Calculated properties

* shorted thin-film capacitor of wurtzite-structured Zn0.67Mg0.33O(0001) with Ir-terminated IrAl(001) as top and bottom electrodes, t = 8 cation layers, ordered zigzag chains of minority cations, IrAl (CsCl type) strained to film, monodomain, abrupt interfaces: r2SCAN+rVV10 (remark: not checked against measurements; the electrode is strained by up to 6.2%; a band edge is near the Fermi level in r2SCAN+rVV10, so carriers may spill into the film) out-of-plane electric field in the film (negative when opposite to the polarization) 4.1 MV/cm
* amorphous In-Ga-O with In:Ga = 1:2, O atom (bonded to 3 Ga at 1.81 to 1.97 Å) (the higher in coupling of 2 such), defect-free, melt-quenched sample 4: HSE06 on r2SCAN geometries (remark: such values missed their lab check; a learned potential made the glass) ¹⁷O NMR quadrupolar coupling parameter C_Q 5.51 MHz